Computed values

formula; space group; case; theory; remark; result; measured
ordered Mg0.8Zn0.2S0.6Se0.4; Cm; -; PET-OMAD-S (machine-learned potential); -; bulk modulus 54 GPa; -
ramsdellite TiO2; Pnma; O-site Se (Se_O) (site 1 of 2), 1 out of 16; DFT-r2SCAN; -; substitution energy E_sub 4.91 eV; -
ZrSeTe; C2/m; atomically thin sheet, 2-layer; r2SCAN+D3(BJ); doubtful: the gap is so narrow that the bands may be crossed or inverted; computed lowest direct bandgap 0.253 eV; -
ZrNb3O6; R-3; Zr-site vanadium, 1 out of 4; MS0; doubtful: the moment doesn't fit the electron count, so bands are partly filled on this k-mesh; "total spin moment per cell 1.222 μ_B; maximum local spin moment 1.788 μ_B"; -
SnS; I4/m; (100) facet, film 16.6 angstroms in thickness; WC; -; computed E_g 1.15 eV; bulk SnS (orthorhombic distorted rocksalt): band gap = 1.1 eV
Zn5Se2Te3; Imm2; neutral Te-on-Se antisite, 30-atom cell; HSE12+SOC; -; "computed maximum bandgap in the neighbourhood of the Fermi energy 2.107 eV; computed energy gap between occupied and unoccupied states 2.107 eV"; -
Mg3Pd; P6_3/mmc; (11-20) facet, film 6.9 angstroms in thickness; DFT (LDA); doubtful: it includes the strain energy of another functional's geometry; surface energy σ 1.01 J/m²; -
Sc4WRu5; P4/mmm; (110) facet, film 4.4 angstroms in thickness; DFT-HSE06; -; computed E_g 0.00 eV; -